Crystal, Space group, System, experiment, Functional, Remark, Result
Zr-Ni-Ga compound Zr4NiGa, I422, "(100) face, 6.7 Å film", -, optB88-vdW, -, density of states N(E) averaged over approximately E_F ± 0.2 eV 1.037 states/eV per atom
Nb-Co compound NbCo5, Cmmm, "(100) face, 5.3 Å film", -, r2SCAN meta-GGA, -, density of states N(E) averaged over approximately E_F ± 0.2 eV 0.824 states/eV per atom; electron spin polarization in an energy window around E_F -32.08 %; largest atomic spin magnetic moment 1.988 Bohr magnetons
Zr-Au-Cu compound ZrAuCu4, F-43m, "Cu_Au^{0} defect, 24-atom cell", -, r2SCAN meta-GGA, -, average outward displacement of the defect's nearest neighbors -0.022 Å; largest displacement magnitude among host-lattice atoms 0.025 Å
barium palladium tin phosphide BaPd4SnP2, P4/mmm, "P_Sn^{0} defect, 32-atom cell", -, vdW-DF-C09, -, density of states N(E) averaged over approximately E_F ± 0.4 eV 0.573 states/eV per atom
yttrium nickel borocarbide, I4/mmm, "(100) face, 5.3 Å film", -, DFT (PBEsol), -, electron work function 4.1 eV
Nb7TaAsP7, P2, "Vac_Nb^{0} defect (site 3 of 5), 32-atom cell, from the pure elements", -, HSE06 hybrid DFT, doubtful: it includes the strain energy of another functional's geometry, formation energy E_f 5.0 eV
Ti-Mn-Bi compound Ti4MnBi2, I4/mcm, "(100) face, 10.4 Å film", -, DFT (PBEsol), -, electron work function 4.2 eV
ilmenite-type calcium stannate, -, "P_Sn defect, 1 in 8", -, r2SCAN meta-GGA, -, cell parameter a 5.462 Å; lattice constant c 15.28 Å; average nearest-neighbor distance at the 6-coordinate dopant site 1.761 Å; ΔV/V (per-atom volumes) -1.621 %
tantalum niobium tungsten carbide Ta2NbW3C6, Cm, "Vac_Ta^{0} defect (site 2 of 2), 24-atom cell", -, r2SCAN meta-GGA, -, average outward displacement of the defect's nearest neighbors 0.099 Å; largest displacement magnitude among host-lattice atoms 0.114 Å
vanadium zirconium chromium nitride V2ZrCrN4, Pmmm, -, -, TM, -, cell volume per atom 10 Å³ per atom
strontium hafnate, R-3c, "Vac_Hf^{0} defect, 30-atom cell", "undoped SrHfO3 (cubic perovskite, Pm-3m): band gap = 6.1 eV", r2SCAN meta-GGA, doubtful: the cell's symmetry or starting geometry may have kept it from a lower structure, calculated largest E_g near the Fermi energy 4.331 eV; calculated occupied-unoccupied gap 0.000 eV
LaIrGa3, Fmm2, -, -, r2SCAN meta-GGA, -, density of states N(E) averaged over approximately E_F ± 0.4 eV 0.531 states/eV per atom
ScGeTe, P4/nmm, "(100) face, 9.6 Å film", -, AM05, doubtful, density of states N(E) averaged over approximately E_F ± 0.2 eV 0.519 states/eV per atom
Ti9Ge2Te16, C2/m, middle pair, -, r²SCAN+rVV10, -, shortest Ge–Ge distance 5.599 Å
Co-Ag-Cu compound CoAgCu2, R3m, -, -, r2SCAN meta-GGA, -, density of states N(E) averaged over approximately E_F ± 0.2 eV 0.454 states/eV per atom; ⟨v_F⟩ 5.922 10⁵ m/s; electron spin polarization in an energy window around E_F -39.34 %; largest atomic spin magnetic moment 2.035 Bohr magnetons
SnHf2S5Se, Cm, -, -, mTASK, -, electron effective mass m* 0.55 mₑ